DFT results

| compound | symmetry | case | theory | remark | surface energy [J/m2] |
|---|---|---|---|---|---|
| VNi2Al | P4/mmm | (110) surface, 9.3 Å film | DFT (LDA) | doubtful: it includes the strain energy of another functional's geometry | 2.32 |
| Ti2CuAl | P21/m | (001) surface, 7.5 Å film | DFT-PBEsol | - | 2.56 |
| intermetallic Pd$_{2}$Cu (1 0 1) | I4/mmm, No. 139 | 13.2 Å thick film | hybrid DFT (HSE06) | doubtful: it includes the strain energy of another functional's geometry | 1.58 |
| BiFO$_{3}$S (0 1 0) | P2$_{1}$/m, No. 11 | 14.2 Å thick film | hybrid DFT (HSE06) | doubtful: it includes the strain energy of another functional's geometry | 0.24 |
| Rh2Co3 | I4/mmm | (101) surface, 10.3 Å film | DFT-PBEsol | - | 2.71 |
| Cd$_{3}$MgS$_{2}$Te$_{2}$ (0 1 0) | Cm, No. 8 | 6.5 Å thick film | DFT (r2SCAN) | - | 0.39 |
| intermetallic Mg$_{2}$Pt (1 0 1) | I4/mcm, No. 140 | 18.9 Å thick film | PET-OMAD-S (machine-learned potential) | - | 1.14 |
| Hf$_{2}$ZrNbN$_{4}$ (hafnium zirconium niobium nitride) | P$\bar{6}$m2, No. 187 | (11$\bar{2}$0) face, 4.6 Å thick film | DFT-PBEsol | - | 2.69 |
| intermetallic VW$_{3}$ (1 1 0) | Fm$\bar{3}$m, No. 225 | 8.8 Å thick film | mBEEF | doubtful: it includes the strain energy of another functional's geometry | 3.37 |
| CaScAuTe$_{3}$ (calcium scandium gold telluride) | P2$_{1}$/m, No. 11 | (1 0 0) face, 7.8 Å thick film | hybrid DFT (HSE06) | doubtful: it includes the strain energy of another functional's geometry | 0.60 |
| CuGdOSe (1 0 0) | P4/nmm, No. 129 | 3.9 Å thick film | hybrid DFT (HSE06) | doubtful: it includes the strain energy of another functional's geometry | 0.68 |
| MnCu2Ga | Fm-3m | (110) surface, 6.2 Å film | DFT (r2SCAN) | doubtful: it includes the strain energy of another functional's geometry | 1.35 |
| Ba$_{2}$H$_{3}$I (11$\bar{2}$0) | P$\bar{3}$m1, No. 164 | 11.1 Å thick film | hybrid DFT (HSE06) | - | 0.36 |
| intermetallic Mg$_{4}$PdAu$_{2}$ (0001) | R$\bar{3}$m, No. 166 | 7.3 Å thick film | DFT-PBEsol | - | 0.87 |
| La$_{6}$PtSe$_{5}$ (lanthanum platinum selenide) | C2/m, No. 12 | (0 1 0) face, 6.4 Å thick film | DFT-PBEsol | - | 0.97 |
| NaLiBe$_{2}$P$_{2}$ (sodium lithium beryllium phosphide) | P$\bar{3}$m1, No. 164 | (11$\bar{2}$0) face, 7.3 Å thick film | DFT (LDA) | doubtful: it includes the strain energy of another functional's geometry | 0.86 |